Calculated properties

crystal; space group; system; theory; remark; result
amorphous InGaZnO4 of low density (5.53 g/cm³); -; "O atom (neighbours Ga at 1.85 Å (which has 3 O), Zn at 1.94 Å (4 O), In at 2.12 Å (6 O); 2.89 Å from the defect) at an O vacancy (charge 0; the missing O was bonded to 1 In, 1 Ga and 1 Zn; nearest metals Ga at 1.6 Å, In at 1.8 Å, Zn at 1.9 Å, Zn at 3.1 Å and Zn at 3.1 Å), 1 eV broadening, energy scale calibrated to ZnO's measured peak"; r2SCAN with half a core hole; "such values missed their lab check; a learned potential made the glass; includes a lasting rearrangement of the glass"; "O K-edge onset energy (σ = 0.25 Mb) 531.40 eV; spectral centroid E_c of the oxygen K-edge absorption in the range 528 to 548 eV 538.81 eV; O K-edge XANES peak energy (peak 1 of 4) 533.5 eV; E_peak (O K-edge XAS, 2nd of 4 peaks) 537.1 eV; O K-edge XANES peak position (peak 3 of 4) 540.1 eV; E_peak (O K-edge XAS, peak 4 of 4) 544.1 eV"
Ga3Ni2; P-3m1, No. 164; r2SCAN-relaxed structure; r²SCAN; -; "ballistic conductance per unit area across the (0001) plane 0.463 ×10¹⁵ S/m²; ballistic conductance per unit area across the (10-10) plane 0.609 ×10¹⁵ S/m²; ballistic conductance per unit area across the (11-20) plane 0.598 ×10¹⁵ S/m²; ballistic conductance per unit area across the (10-11) plane 0.578 ×10¹⁵ S/m²"
Sc- and F-doped o-Hf0.5Zr0.5O2 (Pca2₁), Sc on 6.25% of cation sites and F on 3.12% of anion sites; -; zero external stress, one special quasi-random Hf15Zr15Sc2O62F2 cell, domain-wall-free switching with interchange of the spacer and polar layers; r2SCAN+rVV10; not checked against measurements; "energy difference between the reversed and initial states at fixed dopant positions 34.5 meV per formula unit; ½ΔP on switching, c-axis component 51.7 μC cm⁻²"
tetragonal zirconium oxide; -; Li_i center; DD-RSH-CAM; -; "minimum Li–O interatomic distance in charge state +1 1.90 Å; minimum Li–O interatomic distance in charge state 0 1.93 Å"
adsorbed CH3N on Al/Sc-terminated Al3Sc(111); -; -; rev-vdW-DF2; -; "sum of net atomic Bader charges over the adsorbate -1.55 e; adsorption-induced work function shift Δφ for a surface area of 1.16 nm² per adsorbate -0.30 eV; highest harmonic wavenumber of the adsorbate 2984 cm-1"
Ir(PF3)2 adsorbate on Ir(111); -; -; r2SCAN+rVV10//rev-vdW-DF2; the same calculation in rev-vdW-DF2 missed its lab check; formation energy referenced to solid Ir and gas-phase HF, PH3 and H2 -5.70 eV
c-boron nitride; -; O_N center, charge 0, spin 1/2, about Td symmetry, nucleus: O with 4 B at 1.65 Å, part of the defect, 1.65 Å from the atom with the most spin; HSE; "this charge is never the stable one; may not be the lowest state of this charge; not fully relaxed; the cell is far too small for this state"; "oxygen-17 hyperfine interaction tensor eigenvalue closest to zero -189 MHz; ¹⁷O HFC principal value A_ii (second largest in magnitude) -189 MHz; ¹⁷O HFC principal value A_ii (greatest in magnitude) -189 MHz; A_iso^core(¹⁷O) -5.01 MHz"
Mo3Si; Pm-3n; Mo-Si divacancy; RPBE; the same calculation in r2SCAN missed its lab check on diffusion in compounds; "activation barrier for hopping 1.77 eV; Q (formation plus migration), stoichiometric crystal at 300 °C 6.55 eV; migration barrier E_m (reference: lowest metastable intermediate on the minimum-energy path) 1.67 eV"
the reaction HBr* → Br* + H* on Mo(110) precovered with 8.0 N per nm²; -; 1.12 nm² cell; harmonic transition-state theory on optB88-vdW//rev-vdW-DF2; "the same calculation in rev-vdW-DF2 missed its lab check on clean surfaces' barriers; the layer rearranges into a higher form than its reference, and a lower one may exist; the barrier may be far too high, as the top wasn't joined to the reactant; no saddle, as the path falls straight to the products"; "log10(k_f/s⁻¹) at 200 °C 7.7; log10(k_f/s⁻¹) at 300 °C 8.7; log10(k_f/s⁻¹) at 400 °C 9.4; log10 k_b (s⁻¹ per site, unit coverages) at 300 °C 0.1"
stepped 4H-SiC(000-1) surface with bilayer steps, H-terminated except at the reaction site; -; reaction C3H8(g) → CH(CH3)2* + H* (dissociative adsorption) at two neighbouring atoms of a step's edge (bare Si and bare Si), A = 2.62 nm² per surface cell; r2SCAN+rVV10; "not checked against measurements; a structure isn't fully relaxed; its electronic state is in doubt"; "adsorption energy prior to reaction, negative for binding -0.31 eV; reaction energy with the separated reactants as the zero of energy, to the product -2.43 eV"
bare Si(100), with buckled dimers (p(2×2)); -; "N atom (in C2H6N; bonded to 2 C, and to Si of the surface) of the adsorbed product of the step SiMe3(NMe2) → SiMe3* + NMe2*, coverage 0.85 per nm²"; PBEsol ΔSCF on r2SCAN+rVV10 geometries; "its lab check passed, but had no case like this; the product may have lower forms"; E_B(N 1s) (adsorbate-free surface E_vac = 0, calibrated to one experimental line) 403.19 eV
an O vacancy with added 2 H near the interface of amorphous Al2O3 on amorphous InGaZnO4; -; 2.4 Å into the amorphous InGaZnO4 from interface 1; TASK; "one site in one model; shallow levels aren't counted; the passivant doesn't stay bonded at the defect; a nearby site is lower; a lower state of another sort isn't counted; includes a wider rearrangement of the stack"; "equilibrium trap charge state with E_F at E_v of a-InGaZnO4 4 e; equilibrium charge state at E_F = E_C in a-InGaZnO4 2 e"